Calculated properties

Task: estimate the HSE result for hydrogen in an interstitial position complexed with a vacant carbon site in zinc-blende silicon carbide (3C structure, defect charge 0, spin state S = 1/2, approximate point group C_2v).
Answer: total carbon spin population 0.26 electrons, total hydrogen spin population 0.16 electrons and total silicon spin population 0.58 electrons